Calculated properties

## Ga8O24ScV7 [P-3m1, No. 164]
r²SCAN+U results
volume: 10.4 Å³/atom

## NbNi2ScSn2 [I-42d, No. 122]
DFT-r2SCAN results
density: 7.49 g/cm³
energy above competing phases: -117 meV/atom
cohesive energy: 4.97 eV/atom

## Mn4Co8Ga3Si [R-3m]
DFT-r2SCAN results
energy of the cheapest swap of two unlike atoms: -0.13 eV

## SSb4Y5 [C2/m, No. 12]
DFT-r2SCAN results
bulk modulus: 67 GPa

## AgCu2SbTe4 [I-42m, No. 121]
DFT-HSE06 results
theoretical band gap: 0.00 eV

## Ge4O10Ti [P-1, No. 2]
DFT-HSE06 results
theoretical band gap: 3.78 eV

## MgMnO6Si2 [C2/c, No. 15]
harmonic phonons (r²SCAN+U, with PBEsol+U's Born charges) results
lowest optical phonon at Γ (negative if imaginary) by r2SCAN+U: 104 cm⁻¹
highest phonon at Γ without the LO shift by r2SCAN+U: 1054 cm⁻¹
lowest phonon among the waves that double the cell (negative if imaginary) by r2SCAN+U: 47 cm⁻¹
most imaginary phonon (negative, or 0 if there is none) by r2SCAN+U: 0 cm⁻¹
top of the phonon spectrum by r2SCAN+U: 1140 cm⁻¹
mean phonon frequency by r2SCAN+U: 472 cm⁻¹

## B4La5N9 [Pbcm, No. 57]
DFT-HSE06 results
theoretical band gap: 2.20 eV